Calculated properties

With HSE06 + spin-orbit coupling, we obtain for hole transport in La4YN5 [I4, #79] a 600 K Seebeck coefficient when doped to 1e+18 carriers per cubic centimeter of 666 uV/K, a 600 K Seebeck coefficient when doped to 1e+19 carriers per cubic centimeter of 469 uV/K, a 600 K Seebeck coefficient when doped to 1e+20 carriers per cubic centimeter of 280 uV/K and a 600 K Seebeck coefficient when doped to 1e+21 carriers per cubic centimeter of 119 uV/K. With r²SCAN + spin-orbit coupling, we obtain for Sr2CoAsN [P4/mmm, #123] a magnetic anisotropy constant K of -0.13 MJ/m³ and an E_MCA of -0.085 meV per magnetic atom. With r2SCAN meta-GGA, we obtain for 197Au Mössbauer spectroscopy of half-Heusler GdAuPb an Au quadrupole splitting of -0.02 mm/s, a principal EFG component Vzz at the Au site of -0.17 ×10²¹ V/m² and a quadrupole asymmetry parameter for gold of 0.00. Calculations on AgMnO4 [P21/c, #14] with HSE06 + spin-orbit coupling yield an electrical conductivity per relaxation time σ/τ of the undoped material at 600 K of 1.3e-05 ×10¹⁸ per Ω m s. Calculations on an orthorhombic Na3AgO2(001)/orthorhombic Bi2SiO5(100) stack with r²SCAN+rVV10 with HSE06 band edges (remark: this method missed its lab check) yield an electron barrier from Bi2SiO5 into Na3AgO2 of 0.58 eV. Calculations on FeCoPd3 [P21/m, #11] with r²SCAN + spin-orbit coupling yield a μ_orb of Fe (spins ∥ b) of 0.069 μB, an orbital moment μL of Fe for spins parallel to [0.89 0 1] of 0.057 μB and an orbital moment μL of Co for spins parallel to [0.89 0 1] of 0.082 μB. Calculations on VTe (001) [P4/nmm, #129] (top layer Te, then 2 V, from the bulk band edges) with HSE06 hybrid DFT yield a VBM depth below vacuum of 5.02 eV. Calculations on Mn at the Ti position (Mn_Ti) in BaTi5O11 [P21/c, #14] (site 4e at 0.49 0.17 0.07) with r²SCAN with HSE06 band edges yield a free-to-bound emission linewidth at 300 K (hole capture in charge state -1) of 0.70 eV. Calculations on V11Fe [Immm] with r2SCAN meta-GGA yield an average spin moment per Fe atom including induced moments of 1.4 μB. Calculations on PdPt2F9 [C2, #5] with r2SCAN meta-GGA yield a VB effective density of states at 300 K of 7.3e+20 cm⁻³ and an energy offset to the valence-band maximum of the other spin channel of 0.68 eV. Calculations on an orthorhombic FeSe2(010)/trigonal Ge2Sb2Te5(0001) stack with r²SCAN+rVV10 with HSE06 band edges yield a hole barrier from FeSe2 into Ge2Sb2Te5 of -0.27 eV and an electron barrier from Ge2Sb2Te5 into FeSe2 of 0.98 eV. With r2SCAN meta-GGA, we obtain for CaCuPuS3 [Cmcm, #63] a mean Bader charge on calcium atoms of 1.55 e, a mean Bader charge on copper atoms of 0.39 e, a mean Bader charge on plutonium atoms of 1.76 e and a mean Bader charge on sulfur atoms of -1.24 e. Calculations on GaAlSbAs [R3m, #160] with r²SCAN+rVV10 yield a u_rms of Ga along c at 298 K of 0.103 Å, a root mean square atomic displacement (Ga, ⊥ c, 298 K) of 0.103 Å, a u_rms of Al along c at 298 K of 0.104 Å, a root mean square atomic displacement (Al, ⊥ c, 298 K) of 0.110 Å, a u_rms of Sb along c at 298 K of 0.099 Å and a root mean square atomic displacement (Sb, ⊥ c, 298 K) of 0.104 Å. With r2SCAN meta-GGA, we obtain for TaV2Ga [P4/mmm, #123] (remark: The state that began with all its spins parallel has lost its moments, and lies 76 meV per spin above this order in r2SCAN, which is far less than parallel spins do in the model. So its spins don't follow the model, and none of these values can be relied on) an antiferromagnetic-to-paramagnetic transition temperature of 800 K. With r²SCAN with HSE06 band edges, we obtain for Si at the Al position (Si_Al) in SrAlF5 [P21/c, #14] (site 4e at 0.3 0.21 0.66, in the growth that favours it most) a formation energy E_f of the defect with charge +1 for a Fermi level at the top of the valence band of -5.52 eV, a formation energy E_f of the defect with charge 0 for a Fermi level at the top of the valence band of 3.27 eV and a formation energy E_f of the defect with charge -1 for a Fermi level at the top of the valence band of 10.06 eV. Calculations on the tetragonal NbAs(001)/tetragonal InGaAs2(100) [zincblende (110)] interface with r²SCAN+rVV10 yield an interface dipole (ID) of -0.32 eV.